DFT results

| crystal | symmetry | case | theory | remark | result |
|---|---|---|---|---|---|
| GaMg2 | R32, No. 155 | Va_Mg⁰ (next to 4 Ga and 8 Mg), Ga-rich environment, 24 atoms per supercell | DFT-HSE06 | doubtful: it includes the strain energy of another functional's geometry | E_form 0.58 eV |
| Zn6S5Se | C222 | neutral O interstitial, 24-atom cell, from the pure elements | DFT-HSE06 | - | E_form 0.41 eV |
| Hf2PtS3Se3 | Cm | - | r2SCAN+D3(BJ) | - | atomic volume 22.3 Å3/atom |
| Zr2PtPdAlGa | Amm2 | - | r2SCAN+SOC | doubtful: it includes the strain energy of another functional's geometry | mixing energy relative to Zr2PtPdGa2 and Zr2PtPdAl2 in the P-6m2 structure 10.65 meV per atom |
| HfLi2Na2O4 (001) surface | C2/m, No. 12 | 18.4 Å thick film | BEEF-vdW | - | calculated smallest valence-to-conduction band gap at the same k-point 2.713 eV |
| Ga4Ca | Fmmm, No. 69 | - | DFT (LDA) | - | electronic DOS in a window of about ±0.4 eV centered on the Fermi energy 0.234 states/eV per atom |
| TlPS3 (110) surface | Immm, No. 71 | 20.5 Å thick film | DFT-HSE06 | - | surface energy 0.03 J/m^2 |
| Mn3Rb2S4 | Ibam, No. 72 | Va_S⁰, supercell size: 36 atoms | DFT-PBEsol | not the ground state; doubtful: it relaxed to a cell whose proportions differ from the given one's by over 8% | total spin moment per cell 58 μB; highest spin magnetic moment among all atomic sites 4.194 μB |